Calculated properties

Formula	Case	Functional	Remark	Result
In-Ga-Zn oxide (amorphous, 1:2:1 metal atomic ratio)	Zn atom (bonded to 4 O; to 5 O without the defect; 2.11 Å from the defect) at an O vacancy (charge 0; the missing O was bonded to 2 Ga and 1 Zn; nearest metals Ga at 1.5 Å, Ga at 1.6 Å, Zn at 2.1 Å, Zn at 3.4 Å and Ga at 3.5 Å)	LAK on r2SCAN geometries	such values missed their lab check; a learned potential made the glass	⁶⁷Zn quadrupolar coupling constant C_Q -25.7 MHz
zinc-blende indium phosphide	P–Si defect pair (P(In)–Si(In)), charge +1, Cs symmetry, local vibrational mode: the 8th highest of 10 found about its light atoms, in a phonon gap	r²SCAN	the defect has a further local mode, which wasn't calculated; further local modes may be missing	angular deviation from ⟨111⟩ of the motion of the silicon atom in the defect 16 degrees
In-Ga-O in the amorphous phase (In:Ga at. ratio 1:5)	Ga atom (bonded to 4 O; 3.94 Å from the defect) at an O vacancy holding one H (charge +1; as H on metal; the missing O was bonded to 1 In and 3 Ga; nearest metals Ga at 2.0 Å, In at 2.3 Å, Ga at 2.4 Å, Ga at 2.9 Å and In at 3.6 Å)	LAK on r2SCAN geometries	such values missed their lab check; a learned potential made the glass	nuclear quadrupole coupling constant C_Q of ⁷¹Ga 24.5 MHz
InGaZnO₄ with an amorphous structure	In atom (bonded to 6 O; 3.88 Å from the defect) at an O vacancy holding one H (charge +1; as H on metal; the missing O was bonded to 2 In and 1 Zn; nearest metals In at 2.0 Å, In at 2.2 Å, Zn at 2.6 Å, Ga at 3.4 Å and Ga at 3.6 Å)	HSE06 on r2SCAN geometries	such values missed their lab check, which had only other elements; a learned potential made the glass; includes a lasting rearrangement of the glass	QCC C_Q for In-115 -233 MHz
alpha-quartz silica	vacancy–Li defect pair (v(Si)–Liᵢ), minimum-energy configuration at every charge state	r²SCAN	the supercell may bias an open shell's anisotropy; not checked against measurements	sensitivity of the defect formation energy to biaxial tensile strain in the (001) plane, charge state -2, electron chemical potential at the VBM -88 meV/%; strain sensitivity of the defect formation energy under [100] uniaxial tensile stress, signed minimum over orientations (q = -2, Fermi level at VBM) -70 meV/%; strain coefficient of the formation energy (tension positive) for uniaxial loading along [100] with free lateral relaxation, most positive over orientations, charge -2, Fermi level at E_V -5 meV/%
cyclo[CH(CH(CH3)2)CH2CH2CH(CH3)CH2CH2] adsorbed on Ru(10-15)	-	rev-vdW-DF2	-	closest C(ads)–Ru(surf) contact 2.54 angstrom; closest H(ads)–Ru(surf) contact 2.01 angstrom; longest C-C bond length in the adsorbate 1.55 angstrom; internal C-H bond length of the adsorbate 1.14 angstrom
gas-phase dissociative ionization e⁻ + GaMe3(NHMe2) → GaMe3⁺ + HNMe2 + 2 e⁻	-	ωB97M-V//ωB97X-D3(BJ)	not checked against measurements	thermodynamic threshold (T = 0 K) 9.43 eV
diamond cubic silicon	substitutional F (F(Si)), relaxed off-site F configuration, +1 charge state	r2SCAN + T-matrix	not checked against measurements; rough, as an atom is too loosely held to be harmonic	resonant frequency of phonon–defect scattering 1.5 THz
N/Ti-terminated TiN(100) with adsorbed NH₃	-	detailed balance with unit sticking on optB88-vdW//rev-vdW-DF2	the same calculation in rev-vdW-DF2 missed its lab check on binding energies	lg(k_des/s⁻¹) at T = 200 °C 6.7; lg(k_des/s⁻¹) at T = 300 °C 8.1; lg(k_des/s⁻¹) at T = 400 °C 9.1
bixbyite indium(III) oxide	C–F defect pair (C(O)–F(O)), charge state -1	r²SCAN	such values missed their lab check, which had only other elements	In 3d XPS binding energy shift from the pristine host (initial-state approximation, one atom 1.7 Å away from the defect center) -0.52 eV; In 3d XPS binding energy shift from the pristine host (initial-state approximation, one atom 1.9 Å away from the defect center) -0.57 eV; initial-state In 3d BE shift vs. pristine bulk (one atom at 3.1 Å from the defect center, lower-valued of 2 distinct environments there) -0.66 eV; initial-state In 3d core-level binding energy shift relative to the pristine crystal for an atom 3.1 Å from the defect center (higher value of 2 inequivalent site types at that distance) -0.02 eV; initial-state In 3d BE shift vs. pristine bulk (one atom at 3.2 Å from the defect center, lower-valued of 2 distinct environments there) -0.69 eV; initial-state In 3d core-level binding energy shift relative to the pristine crystal for an atom 3.2 Å from the defect center (higher value of 2 inequivalent site types at that distance) 0.03 eV
amorphous Al₂O₃ with 7.2 OH/nm²	reaction C3H9OSi* + H2 → C3H10OSi + H* at a full inhibitor layer of chlorotrimethylsilane (bound by SiMe3Cl + H* → SiC3H9* + HCl; 2.7 per nm²), surface cell area 1.11 nm², p = 10 Pa	transition-state theory on HSE06-D3(BJ)//r2SCAN+rVV10	r2SCAN+rVV10 missed its lab check on layers' densities and losses; one patch of a glass that a learned potential made; other bonds change too; the slab has a lower form	log10(r_net / s⁻¹) per site at 150 °C, competing reactions neglected -19.1; log10(r_net / s⁻¹) per site at 250 °C, competing reactions neglected -14.0; log10(r_net / s⁻¹) per site at 350 °C, competing reactions neglected -10.9; log10(r_net / s⁻¹) per site at 450 °C, competing reactions neglected -9.0
CH3C(O)O adsorbed on Ni(111)	-	rev-vdW-DF2	-	closest O(ads)–Ni(surf) contact 1.93 angstrom; maximum C-H bond length within the adsorbate 1.10 angstrom; d_C–C of the adsorbed species 1.50 angstrom; internal C-O bond length of the adsorbate 1.27 angstrom
gaseous CoMe(CO)	name: carbonyl(methyl)cobalt	r2SCAN-D4//ωB97X-D3(BJ)	not checked against measurements; the double hybrid and the other functionals disagree	electron affinity (adiabatic) 1.38 eV; vertical detachment energy (VDE) of the anion 1.46 eV
[B(HO₂)₂(OH)₂]- (solvent: water)	tetrahedral, singlet, ligand bound by 2 O, protonated at O ×2; ligand, in any protonation state: peroxide	ωB97M-V/SMD//B3LYP-D4 with no outer waters	-	B charge in Knizia's intrinsic atomic orbital scheme 0.89 e; IAO ligand charge q(HO₂), mean per ligand -0.52 e; average net charge per OH⁻ ligand from IAO population analysis -0.43 e; intrinsic atomic orbital (IAO) charge of the most positive hydrogen 0.414 e
coherent epitaxial Re layer on clean ZrN(100)	-	rev-vdW-DF2	the same calculation in r2SCAN+rVV10 missed its lab check on wetting	differential formation energy per atom of monolayer 1, unstrained bulk metal reference (wetting if negative) 2.67 eV; formation energy per atom of monolayer 2 relative to the unstrained bulk metal -0.99 eV; formation energy per atom of monolayer 3 relative to the unstrained bulk metal 0.56 eV; surface energy change Δγ at 1 ML, with the film metal referenced to its bulk 4.08 J/m²; E_b(1 ML) = (E_slab + N E_atom − E_ML/slab)/N 5.41 eV
wurtzite-structure AlN containing 25 at.% calcium and 25 at.% germanium relative to total cations	cell and ions relaxed to zero stress, single Al₂₄Ca₁₂Ge₁₂N₄₈ SQS cell	r2SCAN+rVV10	this method missed its lab check	thickness-mode electromechanical coupling coefficient kt² 6.8 %
gas-phase reaction GeH2(NH3) → GeH2 + NH3	-	PBE0-D3(BJ)	-	reactant Ge-N distance to the leaving group 2.175 angstrom; total Wiberg-Mayer bond order to the leaving ligand 0.52; reciprocal of the compliance constant of the bond that breaks 90 N/m; atoms-in-molecules (AIM) charge on the leaving ligand in the reactant 0.13 e; D_e to unrelaxed fragments 112 kJ/mol
SiH₃ adlayer on Si-terminated NbSi₂(101̄2)	simulation cell of 1.53 nm² in the surface plane	r2SCAN+rVV10//rev-vdW-DF2	not checked against measurements; at best metastable in rev-vdW-DF2	integral formation energy per adsorbate at 9.8 nm⁻², SiH₄(g)/H₂(g) references -0.12 eV
N(CH₃)₂ ligand loss from Al(N(CH₃)₂)Cl* to give AlCl* and N(CH₃)₂* on the Al-terminated γ-TiAl(110) surface	-	harmonic transition-state theory on RPBE//rev-vdW-DF2	-	log10 of the forward rate coefficient in s⁻¹ at 200 °C 4.6; log10 of the forward rate coefficient in s⁻¹ at 300 °C 6.2; log10 of the forward rate coefficient in s⁻¹ at 400 °C 7.2; log10(k_rev/s⁻¹) at 300 °C, per site at unit coverages 9.4
O out-diffusion at the Ta(110) surface	oxygen at 1.6 atoms per nm², moving from its lowest energy minimum at depths of 2.15 to 4.3 Å to its lowest at depths up to 2.15 Å	BEEF-vdW + harmonic transition-state theory on rescaled rev-vdW-DF2 geometries and vibrations	-	log₁₀[k(200 °C)/s⁻¹] -1.9; log₁₀[k(300 °C)/s⁻¹] 0.7; log₁₀[k(400 °C)/s⁻¹] 2.5
clean ruthenium (0001) versus OH-terminated amorphous SiO₂ (4.1 OH/nm²)	initial uptake of (diisopropylamino)silane after the inhibitor aniline (100 Pa; a full layer wherever it stays), at 10 Pa precursor	transition-state theory on rev-vdW-DF2//r2SCAN+rVV10 (no better than guessing on published processes)	this method missed its lab check on sticking probabilities; first steps on ideal surfaces, not a film's selectivity; one patch of a glass that a learned potential made; the reference surface relaxed to a lower form; the slab has a lower form; this approach missed its lab check on selectivity; uptake on Ru(0001) may be too high	log10 of the ratio of the uptake rate on Ru(0001) to that on SiO₂ at 150 °C 0.1; log10 of the ratio of the uptake rate on Ru(0001) to that on SiO₂ at 250 °C 1.0; log10 of the ratio of the uptake rate on Ru(0001) to that on SiO₂ at 350 °C 1.9
Ga-Zn-O in the amorphous phase (Ga:Zn at. ratio 2:1)	Ga atom (with a share of the trapped electrons; neighbours O at 1.88, 1.89 and 1.92 Å; nearest metal Ga at 2.41 Å; 4.38 Å from the defect) at interstitial H (charge -1; as a hydroxyl; nearest metals Ga at 2.5 Å, Ga at 2.5 Å, Zn at 2.9 Å, Ga at 3.0 Å and Ga at 3.2 Å)	LAK ΔSCF on r2SCAN geometries	not checked against measurements; a learned potential made the glass; metals trap two of the electrons, and in HSE06 such forms are almost never as stable as charge +1; includes a lasting rearrangement of the glass; without the cell's charged background, about 0.2 eV higher per unit of positive charge	Ga 2p XPS binding energy shift vs. the mean over Ga atoms in the defect-free film -0.81 eV
β-silicon nitride	S atom occupying a N lattice site (S(N)), N site with Si coordination number 3 and average bond distance 1.74 Å, supercell moment 1 μB for charge -2, 0 μB for charge -3, metastable atomic arrangement for charge -2	DD-r2SCAN	it has rearranged away from the named sites; one charge is never the lowest (negative U)	mass-weighted structural difference ΔQ = (Σ m_i ΔR_i²)^½ between charge states -2 and -3 4.25 amu^½ Å; peak atomic displacement for the -2/-3 charge-state pair 0.57 angstrom
Sc,H-codoped polar orthorhombic HfO₂ (Pca2₁) with Sc on 3.12% of cation sites and H on 1.56% of anion sites	mechanically free, single Hf₃₁ScO₆₃H SQS, monodomain, long axis as 1, polarization as 3, sign of P taken from the fluorite reference	HSE	not checked against measurements	piezoelectric strain coefficient d33 -1.5 pm/V; piezoelectric strain coefficient d31 -3.7 pm/V; piezoelectric strain coefficient d32 -1.6 pm/V; piezoelectric strain coefficient d15 -3.3 pm/V; piezoelectric strain coefficient d24 5.2 pm/V; d33,f (clamped film, along c) -2.95 pm/V